First-principles data

| formula | space group | case | theory | remark | electron affinity [eV] |
|---|---|---|---|---|---|
| BiSbSe₂Te | P2₁/m | two-dimensional crystal, 2 layers | LDA | - | 4.99 |
| CdZnS₂(110) surface | Pmc2₁ | 3.4 Å film | HISS | - | 2.99 |
| Cs₂Tl₃Cl₅(100) surface | C2/m | 13.3 Å film | HISS | - | 1.82 |
| Ga₂AlB₂P₅(010) surface | Cm | 7.1 Å film | PBEsol | - | 4.55 |
| Bi₂Ti₂O₇(110) surface | C2/m | 16.7 Å film | HSE06 | - | 3.15 |
| ScInTe₃ | Cmc2₁ | two-dimensional crystal, 1 layer | r2SCAN+rVV10 | - | 4.61 |
| In5P2As3 | I-4m2 | (100) surface, 6.4 Å film | HISS | - | 4.37 |
| TeO₂(010) surface | Ima2 | 13.1 Å film | LAK | - | 3.93 |
| Mg₃S₂Se(010) surface | Cc | 12.2 Å film | HSE06 | - | 2.96 |
| Li4OBr2 | I4/mmm | (100) surface, 5.8 Å film | PBEsol | - | 1.95 |
| Mg₂Cd₃S₃Se₂(100) surface | Imm2 | 8.3 Å film | SG4 | - | 3.87 |
| AsSeCl | P21/m | sheet, 2 layers | r2SCAN+D3(BJ) | - | 4.94 |
| InGaAl₂P₂Sb₂(010) surface | Cm | 10.4 Å film | PBEsol | - | 3.98 |
| RbTiSe2 | C2/c | (001) surface, 11.0 Å film | HSE03 | - | 3.83 |
| AlBNP | P3m1 | (11-20) surface, 6.3 Å film | r2SCAN | - | 3.19 |
| ScBiO₃(001) surface | P2₁/c | 3.8 Å film | HSE06 | - | 1.54 |
| LiBaBi(100) surface | P4/nmm | 14.9 Å film | PBEsol | - | 2.12 |
| MgHgTe₂(100) surface | Pmn2₁ | 6.9 Å film | r2SCAN | - | 3.65 |
| Pb₄SnS₅(110) surface | I4/m | 13.1 Å film | r2SCAN+rVV10 | - | 3.20 |
| PbCd₂Se₃(010) surface | C2/c | 6.2 Å film | PBEsol | - | 4.10 |
| Cu₂GeSe₃(110) surface | Cmc2₁ | 11.7 Å film | PBEsol | - | 4.73 |
| CaSn2Br6 | C2/m | sheet, 1 layer | rVV10 | - | 4.10 |
| Rb₂HgGeSe₄(100) surface | I4̄ | 3.9 Å film | LDA | - | 3.98 |
| NaCN4H3O | Pmma | sheet, 2 layers | LDA | - | 2.28 |
| InGa₃Se₄ | P2/m | two-dimensional crystal, 1 layer | rVV10 | doubtful | 4.56 |
| CaAuAs(112̄0) surface | P6₃mc | 4.4 Å film | TM | - | 3.55 |
| Sc₃AuO₆(100) surface | P1̄ | 12.7 Å film | LDA | - | 4.01 |
| famatinite-type InGa₃N₄(100) surface | - | 4.6 Å film | r2SCAN+rVV10 | - | 4.09 |
| CaMgTaN3 | P21/m | (001) surface, 7.7 Å film | BEEF-vdW | - | 3.67 |
| KTaO3 | R-3 | (11-20) surface, 5.4 Å film | r2SCAN+rVV10 | - | 1.53 |
| Tl2ZrSe3 | P21/m | (010) surface, 8.0 Å film | r2SCAN | - | 3.53 |
| Cu₂InAlS₂Se₂(100) surface | C2 | 8.3 Å film | HSE06 | - | 3.38 |